First-principles data

According to DFT (r2SCAN), WRhPt (Imm2) has a formation energy per atom of -0.31 eV/atom.

At the hybrid DFT (HSE06) level, PbAuF5 (C2/c) shows an assured Nv*K* for holes (HSE06) of 2.1, an assured HSE06 hole DOS effective mass of 3.38 m0, a Nv*K* (electrons, HSE06) of 1.8, a HSE06 conduction-band effective mass in the light-mass direction of 0.78 m0, a largest principal electron effective mass (HSE06) of 10.4 m0 and a minimum vertical separation between the two lowest conduction bands near the CBM (HSE06) of 0.50 eV.